Calculated properties

Q: What does LAK give for Al2PtHf6 in P-62m, #189?
A: The density of electronic states g(E) within roughly 0.2 eV on either side of the Fermi level is 0.650 states/eV per atom.

Q: What does r²SCAN give for AuBi in P21/m?
A: The density of electronic states g(E) within roughly 0.2 eV on either side of the Fermi level is 0.399 states/eV per atom and the ⟨vF⟩ is 10.79 10⁵ m/s.